{"formula": "In2ZnGeN4", "sg": "Pc, no. 7", "case": "temperature: 600, bands: hse06, carriers: holes, doping: 19", "xc": "AMSET without the carriers' screening of phonons (r2SCAN's bands fitted to HSE06's, with spin-orbit coupling)", "AMSET-calculated hole mobility μh at 600 K [cm2/V·s]": 11, "AMSET hole mobility along the second-best axis at 600 K [cm2/V·s]": 8, "Fröhlich scattering fraction for holes in the impurity-free crystal at 600 K [%]": 91, "polar optical phonon scattering rate of holes in the pure crystal at 600 K [per ps]": 112.2, "hole mobility at p = 10¹⁹ cm⁻³ and 600 K (AMSET) [cm2/V·s]": 8, "electrical conductivity σ computed with AMSET for 10¹⁹ cm⁻³ hole doping at 600 K [S/cm]": 13}
{"formula": "InMgCuTe3", "sg": "Cm, no. 8", "xc": "AMSET without the carriers' screening of phonons (r2SCAN's bands fitted to HSE06's, with spin-orbit coupling)", "AMSET-calculated hole mobility μh at 600 K [cm2/V·s]": 32, "p-type PF_max (AMSET, 600 K) [μW/(cm K²)]": 16.9, "AMSET thermopower at 600 K for 10¹⁹ cm⁻³ hole doping [μV/K]": 376, "peak p-type ZT at 600 K with an assumed lattice thermal conductivity": 0.58, "AMSET hole mobility along the second-best axis at 600 K [cm2/V·s]": 28, "polar optical phonon scattering rate of holes in the pure crystal at 600 K [per ps]": 88.9}
{"formula": "ordered ZnGeAs0.5P1.5", "sg": "C2, no. 5", "xc": "AMSET without the carriers' screening of phonons (r2SCAN's bands fitted to HSE06's, with spin-orbit coupling)", "AMSET-calculated hole mobility μh at 600 K [cm2/V·s]": 139, "AMSET thermopower at 600 K for 10¹⁹ cm⁻³ hole doping [μV/K]": 395, "AMSET hole mobility along the second-best axis at 600 K [cm2/V·s]": 133, "polar optical phonon scattering rate of holes in the pure crystal at 600 K [per ps]": 24.9, "Fröhlich scattering fraction for holes in the impurity-free crystal at 600 K [%]": 87, "electrical conductivity σ computed with AMSET for 10¹⁹ cm⁻³ hole doping at 600 K [S/cm]": 127}
{"formula": "BiScS3", "sg": "R3c", "xc": "AMSET without the carriers' screening of phonons (r2SCAN's bands fitted to HSE06's, with spin-orbit coupling)", "AMSET-calculated hole mobility μh at 600 K [cm2/V·s]": 5, "p-type PF_max (AMSET, 600 K) [μW/(cm K²)]": 8.4, "AMSET thermopower at 600 K for 10¹⁹ cm⁻³ hole doping [μV/K]": 468, "peak p-type ZT at 600 K with an assumed lattice thermal conductivity": 0.38, "AMSET hole mobility along the second-best axis at 600 K [cm2/V·s]": 5, "polar optical phonon scattering rate of holes in the pure crystal at 600 K [per ps]": 317.1}
{"formula": "ordered Mg0.5Cd0.5Te0.5Se0.5", "sg": "R3m, no. 160", "xc": "AMSET without the carriers' screening of phonons (r2SCAN's bands fitted to HSE06's, with spin-orbit coupling)", "AMSET-calculated hole mobility μh at 600 K [cm2/V·s]": 25, "p-type PF_max (AMSET, 600 K) [μW/(cm K²)]": 5.8, "AMSET thermopower at 600 K for 10¹⁹ cm⁻³ hole doping [μV/K]": 326, "peak p-type ZT at 600 K with an assumed lattice thermal conductivity": 0.29, "AMSET hole mobility along the second-best axis at 600 K [cm2/V·s]": 37, "polar optical phonon scattering rate of holes in the pure crystal at 600 K [per ps]": 149.7}
{"formula": "wurtzite-derived Mg2SbN3", "sg": "Cmc2_1, no. 36", "xc": "AMSET without the carriers' screening of phonons (r2SCAN's bands fitted to HSE06's, with spin-orbit coupling)", "AMSET-calculated hole mobility μh at 600 K [cm2/V·s]": 7, "p-type PF_max (AMSET, 600 K) [μW/(cm K²)]": 3.9, "AMSET thermopower at 600 K for 10¹⁹ cm⁻³ hole doping [μV/K]": 425, "peak p-type ZT at 600 K with an assumed lattice thermal conductivity": 0.21, "AMSET hole mobility along the second-best axis at 600 K [cm2/V·s]": 2, "polar optical phonon scattering rate of holes in the pure crystal at 600 K [per ps]": 138.5}
{"formula": "chalcopyrite ZnSiAs2", "xc": "AMSET without the carriers' screening of phonons (r2SCAN's bands fitted to HSE06's, with spin-orbit coupling)", "AMSET-calculated hole mobility μh at 600 K [cm2/V·s]": 130, "p-type PF_max (AMSET, 600 K) [μW/(cm K²)]": 40.6, "AMSET thermopower at 600 K for 10¹⁹ cm⁻³ hole doping [μV/K]": 358, "peak p-type ZT at 600 K with an assumed lattice thermal conductivity": 0.99, "AMSET hole mobility along the second-best axis at 600 K [cm2/V·s]": 121, "polar optical phonon scattering rate of holes in the pure crystal at 600 K [per ps]": 27.2}
{"formula": "ZnCu2SiTe2S2", "sg": "C2, no. 5", "xc": "AMSET without the carriers' screening of phonons (r2SCAN's bands fitted to HSE06's, with spin-orbit coupling)", "AMSET-calculated hole mobility μh at 600 K [cm2/V·s]": 27, "p-type PF_max (AMSET, 600 K) [μW/(cm K²)]": 26.0, "AMSET thermopower at 600 K for 10¹⁹ cm⁻³ hole doping [μV/K]": 421, "peak p-type ZT at 600 K with an assumed lattice thermal conductivity": 0.69, "AMSET hole mobility along the second-best axis at 600 K [cm2/V·s]": 30, "polar optical phonon scattering rate of holes in the pure crystal at 600 K [per ps]": 76.3}
{"formula": "Mg2HgCdS4", "sg": "I-42m", "xc": "AMSET without the carriers' screening of phonons (r2SCAN's bands fitted to HSE06's, with spin-orbit coupling)", "AMSET-calculated hole mobility μh at 600 K [cm2/V·s]": 4, "p-type PF_max (AMSET, 600 K) [μW/(cm K²)]": 8.2, "AMSET thermopower at 600 K for 10¹⁹ cm⁻³ hole doping [μV/K]": 494, "peak p-type ZT at 600 K with an assumed lattice thermal conductivity": 0.35, "AMSET hole mobility along the second-best axis at 600 K [cm2/V·s]": 4, "polar optical phonon scattering rate of holes in the pure crystal at 600 K [per ps]": 373.2}
{"formula": "double perovskite InBa2SbO6", "xc": "AMSET without the carriers' screening of phonons (r2SCAN's bands fitted to HSE06's, with spin-orbit coupling)", "AMSET-calculated hole mobility μh at 600 K [cm2/V·s]": 1, "p-type PF_max (AMSET, 600 K) [μW/(cm K²)]": 4.6, "AMSET thermopower at 600 K for 10¹⁹ cm⁻³ hole doping [μV/K]": 572, "peak p-type ZT at 600 K with an assumed lattice thermal conductivity": 0.25, "AMSET hole mobility along the second-best axis at 600 K [cm2/V·s]": 1, "polar optical phonon scattering rate of holes in the pure crystal at 600 K [per ps]": 710.9}
{"formula": "Sn3BaS4", "sg": "Pm, no. 6", "xc": "AMSET without the carriers' screening of phonons (r2SCAN's bands fitted to HSE06's, with spin-orbit coupling)", "AMSET-calculated hole mobility μh at 600 K [cm2/V·s]": 19, "p-type PF_max (AMSET, 600 K) [μW/(cm K²)]": 4.5, "AMSET thermopower at 600 K for 10¹⁹ cm⁻³ hole doping [μV/K]": 311, "peak p-type ZT at 600 K with an assumed lattice thermal conductivity": 0.24, "AMSET hole mobility along the second-best axis at 600 K [cm2/V·s]": 24, "polar optical phonon scattering rate of holes in the pure crystal at 600 K [per ps]": 192.0}
{"formula": "ordered Ga0.5Al0.5N", "sg": "P3m1, no. 156", "xc": "AMSET without the carriers' screening of phonons (r2SCAN's bands fitted to HSE06's, with spin-orbit coupling)", "AMSET-calculated hole mobility μh at 600 K [cm2/V·s]": 9, "p-type PF_max (AMSET, 600 K) [μW/(cm K²)]": 10.6, "AMSET thermopower at 600 K for 10¹⁹ cm⁻³ hole doping [μV/K]": 472, "peak p-type ZT at 600 K with an assumed lattice thermal conductivity": 0.45, "AMSET hole mobility along the second-best axis at 600 K [cm2/V·s]": 11, "polar optical phonon scattering rate of holes in the pure crystal at 600 K [per ps]": 100.7}
{"formula": "TaSr3Sb3O", "sg": "Pnma, no. 62", "case": "temperature: 600, carriers: holes, doping: 19", "xc": "AMSET, without screening, in r2SCAN with spin-orbit coupling", "AMSET-calculated hole mobility μh at 600 K [cm2/V·s]": 5, "AMSET thermopower at 600 K for 10¹⁹ cm⁻³ hole doping [μV/K]": 398, "p-type PF_max (AMSET, 600 K) [μW/(cm K²)]": 2.9}
{"formula": "chalcopyrite MgSiAs2", "sg": "I-42d", "xc": "AMSET without the carriers' screening of phonons (r2SCAN's bands fitted to HSE06's, with spin-orbit coupling)", "AMSET-calculated hole mobility μh at 600 K [cm2/V·s]": 65, "p-type PF_max (AMSET, 600 K) [μW/(cm K²)]": 18.7, "AMSET thermopower at 600 K for 10¹⁹ cm⁻³ hole doping [μV/K]": 329, "peak p-type ZT at 600 K with an assumed lattice thermal conductivity": 0.54, "AMSET hole mobility along the second-best axis at 600 K [cm2/V·s]": 53, "polar optical phonon scattering rate of holes in the pure crystal at 600 K [per ps]": 47.4}
{"formula": "InI2", "sg": "Pnna, no. 52", "xc": "AMSET without the carriers' screening of phonons (r2SCAN's bands fitted to HSE06's, with spin-orbit coupling)", "AMSET-calculated hole mobility μh at 600 K [cm2/V·s]": 0.0, "p-type PF_max (AMSET, 600 K) [μW/(cm K²)]": 0.5, "AMSET thermopower at 600 K for 10¹⁹ cm⁻³ hole doping [μV/K]": 464, "peak p-type ZT at 600 K with an assumed lattice thermal conductivity": 0.03, "AMSET hole mobility along the second-best axis at 600 K [cm2/V·s]": 0.0, "polar optical phonon scattering rate of holes in the pure crystal at 600 K [per ps]": 1373.3}
{"formula": "ordered Cd0.8Zn0.2Se", "sg": "R3m, no. 160", "xc": "AMSET without the carriers' screening of phonons (r2SCAN's bands fitted to HSE06's, with spin-orbit coupling)", "AMSET-calculated hole mobility μh at 600 K [cm2/V·s]": 10, "p-type PF_max (AMSET, 600 K) [μW/(cm K²)]": 6.8, "AMSET thermopower at 600 K for 10¹⁹ cm⁻³ hole doping [μV/K]": 382, "peak p-type ZT at 600 K with an assumed lattice thermal conductivity": 0.27, "AMSET hole mobility along the second-best axis at 600 K [cm2/V·s]": 14, "polar optical phonon scattering rate of holes in the pure crystal at 600 K [per ps]": 171.1}
{"formula": "wurtzite CdS", "sg": "P63mc", "xc": "AMSET without the carriers' screening of phonons (r2SCAN's bands fitted to HSE06's, with spin-orbit coupling)", "AMSET-calculated hole mobility μh at 600 K [cm2/V·s]": 5, "p-type PF_max (AMSET, 600 K) [μW/(cm K²)]": 12.1, "AMSET thermopower at 600 K for 10¹⁹ cm⁻³ hole doping [μV/K]": 479, "peak p-type ZT at 600 K with an assumed lattice thermal conductivity": 0.45, "AMSET hole mobility along the second-best axis at 600 K [cm2/V·s]": 6, "polar optical phonon scattering rate of holes in the pure crystal at 600 K [per ps]": 245.9}
{"formula": "SbSe2", "sg": "C2/m, no. 12", "xc": "AMSET without the carriers' screening of phonons (r2SCAN's bands fitted to HSE06's, with spin-orbit coupling)", "AMSET-calculated hole mobility μh at 600 K [cm2/V·s]": 32, "p-type PF_max (AMSET, 600 K) [μW/(cm K²)]": 11.9, "AMSET thermopower at 600 K for 10¹⁹ cm⁻³ hole doping [μV/K]": 348, "peak p-type ZT at 600 K with an assumed lattice thermal conductivity": 0.52, "AMSET hole mobility along the second-best axis at 600 K [cm2/V·s]": 36, "polar optical phonon scattering rate of holes in the pure crystal at 600 K [per ps]": 153.9}
{"formula": "CuZn2AlTe4", "sg": "I-42m", "xc": "AMSET without the carriers' screening of phonons (r2SCAN's bands fitted to HSE06's, with spin-orbit coupling)", "AMSET-calculated hole mobility μh at 600 K [cm2/V·s]": 43, "p-type PF_max (AMSET, 600 K) [μW/(cm K²)]": 17.3, "AMSET thermopower at 600 K for 10¹⁹ cm⁻³ hole doping [μV/K]": 370, "peak p-type ZT at 600 K with an assumed lattice thermal conductivity": 0.65, "AMSET hole mobility along the second-best axis at 600 K [cm2/V·s]": 43, "polar optical phonon scattering rate of holes in the pure crystal at 600 K [per ps]": 71.3}
{"formula": "KCuSe", "sg": "P63/mmc", "xc": "AMSET without the carriers' screening of phonons (r2SCAN's bands fitted to HSE06's, with spin-orbit coupling)", "AMSET-calculated hole mobility μh at 600 K [cm2/V·s]": 16, "p-type PF_max (AMSET, 600 K) [μW/(cm K²)]": 16.6, "AMSET thermopower at 600 K for 10¹⁹ cm⁻³ hole doping [μV/K]": 418, "peak p-type ZT at 600 K with an assumed lattice thermal conductivity": 0.55, "AMSET hole mobility along the second-best axis at 600 K [cm2/V·s]": 23, "polar optical phonon scattering rate of holes in the pure crystal at 600 K [per ps]": 194.5}
{"formula": "ottemannite Sn2S3", "case": "temperature: 600, carriers: holes, doping: 19", "xc": "AMSET, without screening, in r2SCAN with spin-orbit coupling", "AMSET-calculated hole mobility μh at 600 K [cm2/V·s]": 6, "AMSET thermopower at 600 K for 10¹⁹ cm⁻³ hole doping [μV/K]": 420, "p-type PF_max (AMSET, 600 K) [μW/(cm K²)]": 6.0}
{"formula": "RuSi2", "sg": "Cmce, no. 64", "xc": "AMSET without the carriers' screening of phonons (r2SCAN's bands fitted to HSE06's, with spin-orbit coupling)", "AMSET-calculated hole mobility μh at 600 K [cm2/V·s]": 247, "p-type PF_max (AMSET, 600 K) [μW/(cm K²)]": 8.8, "AMSET thermopower at 600 K for 10¹⁹ cm⁻³ hole doping [μV/K]": 175, "peak p-type ZT at 600 K with an assumed lattice thermal conductivity": 0.40, "AMSET hole mobility along the second-best axis at 600 K [cm2/V·s]": 247, "polar optical phonon scattering rate of holes in the pure crystal at 600 K [per ps]": 30.9}
{"formula": "Cu2SiS3", "sg": "Cmc2_1, no. 36", "case": "temperature: 600, carriers: holes, doping: 19", "xc": "AMSET, without screening, in r2SCAN with spin-orbit coupling", "AMSET-calculated hole mobility μh at 600 K [cm2/V·s]": 29, "AMSET thermopower at 600 K for 10¹⁹ cm⁻³ hole doping [μV/K]": 420, "p-type PF_max (AMSET, 600 K) [μW/(cm K²)]": 12.8}
{"formula": "GaZnPS", "sg": "R3m, no. 160", "xc": "AMSET without the carriers' screening of phonons (r2SCAN's bands fitted to HSE06's, with spin-orbit coupling)", "AMSET-calculated hole mobility μh at 600 K [cm2/V·s]": 34, "p-type PF_max (AMSET, 600 K) [μW/(cm K²)]": 17.0, "AMSET thermopower at 600 K for 10¹⁹ cm⁻³ hole doping [μV/K]": 387, "peak p-type ZT at 600 K with an assumed lattice thermal conductivity": 0.61, "AMSET hole mobility along the second-best axis at 600 K [cm2/V·s]": 47, "polar optical phonon scattering rate of holes in the pure crystal at 600 K [per ps]": 90.1}